* splitting of NCCHO* into co-products HCO* and CN* on the (111) face of copper: optB88-vdW//rev-vdW-DF2 (remark: not checked against measurements) reaction energy E_rxn, non-interacting separate adsorbates 0.06 eV
* clean Si(001)-(2×1) with one subsurface Sn atom just below the reaction site, reaction PH3(g) → PH2* + H* (dissociative adsorption) at the two atoms of one dimer (bare Si and bare Si), surface cell area 2.36 nm²: RPBE//r2SCAN+rVV10 (remark: not checked against measurements) reaction energy from separated reactants to product -1.73 eV
* reaction Ni(dmap)* → Ni* + dmap* on Al/Ni-terminated NiAl(110), dmap: 1-dimethylamino-2-propoxide: RPBE//rev-vdW-DF2 (remark: this method puts whole depositions too far uphill) reaction energy E_rxn, non-interacting separate adsorbates 0.75 eV
* Al2SiO5 in non-crystalline form, reaction Al-O + H2O → Al-OH + H-O of one molecule with one Al-O bond, one representative bond, d(Al–O) = 1.8 Å, forming ∠Al–O–Al = 123° and 127°, attacked Al bound to 4 O, leaving O to 3 Al: rev-vdW-DF2 on r2SCAN+rVV10 geometries (remark: the same calculation in r2SCAN+rVV10 missed its lab check on reaction energies; a learned potential made the glass; other bonds change too; the search is unsure in glasses with a metal; the attacked bond doesn't fully break) reaction energy ΔE referenced to the isolated molecule and the bare glass, negative if favorable 0.90 eV